{"formula": "MgSc2SeSTe2", "sg": "P1", "xc": "MACE-MPA-0 (machine-learned potential)", "polycrystalline shear modulus in the Voigt-Reuss-Hill approximation [GPa]": 8.93, "aggregate Young's modulus Y (VRH) [GPa]": 23.46, "isotropic Poisson ratio (VRH)": 0.314, "polycrystalline longitudinal sound velocity [km s⁻¹]": 3.078, "vt (polycrystal) [km s⁻¹]": 1.604, "elastic-constant Debye temperature TD [K]": 166.9}